Calculated properties

| Crystal | Space group | Theory | Formation energy [eV/atom] |
|---|---|---|---|
| monoclinic AgMn2O4 | P2/m, monoclinic | r2SCAN+U | -1.6 |